DFT results

Calculations on the (100) surface of MgGaAs [C2] (14.8 Å film) with LDA yield an E_vac − E_VBM of 4.5 eV.
Calculations on ZrMnPt2 [I4/mmm] with PBEsol (remark: without LO-TO splitting) yield a highest optical phonon frequency at Γ of 235 cm⁻¹.
With rev-vdW-DF2, we obtain for a Sb atom occupying a Te lattice site (site 5 of 6) in WMo₃S₂Te₆ [P3m1] (1 in 18) a lattice parameter a of 3.444 Å, a c-axis lattice parameter of 27.08 Å, an average of the 3 shortest interatomic distances from the doping site of 2.795 Å and a ΔV_atom/V_atom of -0.270 %.
Calculations on the (101) surface of Ta5VMo4 [P4/mmm] (9.4 Å film) with BEEF-vdW yield a vacuum work function of 4.0 eV.
Calculations on a (110)-oriented surface of MnRhCoGa [F4̄3m] (6.2 Å film) with PBEsol yield a calculated band-gap energy of 0.0 eV.
Calculations on a neutral Y-site vacancy in Y₂Ir₃Ga [P6₃/mmc] (36-atom cell, from the pure elements) with SevenNet-0 (machine-learned potential) yield a formation energy of 2.4 eV.
With PET-OMAD-S (machine-learned potential), we obtain for TiTaMoRh [F4̄3m] an average volume per atom of 15 Å³/atom.
Calculations on a neutral Al antisite on the Sb site (site 3 of 3) in Ga₆AlAsSb₆ [Imm2] (28-atom cell, from the pure elements) with MACE-MPA-0 (machine-learned potential) yield a formation energy of 1.2 eV.
Calculations on CrCuAl [P4/nmm] with SevenNet-l3i5 (machine-learned potential) yield an E_f of -0.2 eV atom⁻¹.
With PBEsol, we obtain for CaNbO₃ [R3̄m] a density of states within about 0.4 eV of the Fermi energy of 0.234 states/eV per atom.
Calculations on an Ag atom occupying an Ir lattice site in CaIrPtSi₂ [Cmme] (1 in 6) with r2SCAN+SOC yield a density of states within about 0.4 eV of the Fermi energy of 0.351 states/eV per atom.
With HSE06, we obtain for a (112̄0)-oriented surface of InB₃N₄ [P3m1] (4.1 Å film) a calculated minimum direct band gap of 1.416 eV.